orthorhombic PdTa2O6 (Immm, No. 71) was studied in r²SCAN+rVV10, where its volume equals 12.2 A^3/atom. orthorhombic KNiF5 (Pna2_1, No. 33) was studied in r²SCAN, where its volume equals 13.8 A^3/atom. YReB2 (Pnma) was studied in r²SCAN, where its volume equals 12.6 A^3/atom. Within r²SCAN, Sc7Ti4N12 (C2/m) is found to have a volume of 11.0 A^3/atom.